DFT results

1. CuS3ScSn [#36]: LC-ωPBE calculated VBM–CBM gap 6.19 eV
2. RbAgTiF6 [P312], on the lattice of KAgTiF6: r2SCAN+D3(BJ)-ATM calculated VBM–CBM gap 2.86 eV